compound & space group & system & functional & result \\
\hline
CoSbTe & Pmn2₁ & - & r²SCAN & plasma frequency 1.9 eV; Fermi-surface rms of the electron group velocity 0.38 ×10⁶ m/s; Allen–Dynes logarithmically averaged phonon energy 20 meV; Allen–Dynes root-mean-square phonon frequency ω_2 24 meV; λ⟨(ħω)²⟩ 40 meV²; phonon energy at which the cumulative electron-phonon coupling λ(ω) reaches half its total 28 meV \\
AuGd₃O₆ & P1̄ & T/K = 300 & r²SCAN & intragrain lattice thermal conductivity along a for a grain size of 100 nm 3.6 W m⁻¹ K⁻¹; lattice thermal conductivity along the b axis within a single 100 nm grain 3.8 W m⁻¹ K⁻¹; phonon thermal conductivity in the c direction inside one 100 nm grain 3.0 W m⁻¹ K⁻¹ \\
Er₂O₇Ti₂ & Fd3̄m & - & r²SCAN & square root of the per-axis mean-square displacement (MSD) of Er at 298 K 0.115 Å; square root of the per-axis mean-square displacement (MSD) of Ti at 298 K 0.097 Å; square root of the per-axis mean-square displacement (MSD) of O at 298 K 0.077 Å \\
AsCa₄OSb & I4mm & - & r²SCAN & phonon frequency ω of the mode with the highest Raman intensity 142 cm⁻¹; integrated intensity of the strongest Raman line as a percentage of the total 25; Raman scattering efficiency of the most intense mode 140 ×10⁻⁹ per cm per sr; Raman scattering efficiency dS/dΩ summed over all modes 560 ×10⁻⁹ per cm per sr; average electronic permittivity ε_el 7.23 \\
B₂Fe₄MnSi & I4/mcm & - & r²SCAN & enthalpy of formation -0.28 eV per atom \\
β-B2O3 & Cmc21 & electrons & r²SCAN with spin–orbit coupling & 600 K Seebeck coefficient when doped to 1e+18 carriers per cubic centimeter -533 μV/K; 600 K Seebeck coefficient when doped to 1e+19 carriers per cubic centimeter -337 μV/K; 600 K Seebeck coefficient when doped to 1e+20 carriers per cubic centimeter -163 μV/K; 600 K Seebeck coefficient when doped to 1e+21 carriers per cubic centimeter -109 μV/K \\
BaMo₄O₁₆P₂ & I4̄2m & hole carriers & HSE06 with spin–orbit coupling & 600 K Seebeck coefficient when doped to 1e+18 carriers per cubic centimeter 767 μV/K; 600 K Seebeck coefficient when doped to 1e+19 carriers per cubic centimeter 569 μV/K; 600 K Seebeck coefficient when doped to 1e+20 carriers per cubic centimeter 371 μV/K; 600 K Seebeck coefficient when doped to 1e+21 carriers per cubic centimeter 182 μV/K \\
NiPY & P6₃/mmc & - & r²SCAN & λ 0.32; Σλ_ν/λ for the three lowest phonon branches (ν = 1–3) 14 %; critical temperature for superconductivity 0.00 K; anisotropic superconducting transition temperature 0.00 K; renormalized Sommerfeld coefficient γ_0(1 + λ_ep) 4.6 mJ/(K² mol of formula units); Fermi-level density of states g(E_F) summed over spin 0.49 per eV per atom \\